Mg3PdZn, (110) film, about 9 Å thick (on the ordered crystal's own axes)
functional: DFT (r2SCAN)
vacuum work function: 3.5 eV

orthorhombic Ni₃P (trinickel phosphide) (space group Cmcm, no. 63), (001)-oriented surface, 9.9 Å film
functional: hybrid DFT (HSE06)
vacuum work function: 4.2 eV